First-principles data

compound  system  functional  remark  lowest-formation-energy charge state across the whole amorphous InGaZn4O7 band gap [e]
interstitial H near the a-HfO2/a-InGaZn4O7 interface  1.1 Å deep in the amorphous InGaZn4O7 measured from interface #1, number of bonds: 1 to O for charge +1 e, 1 to Hf and 1 to Zn for charge -1 e  r²SCAN  one site in one model; shallow levels aren't counted  1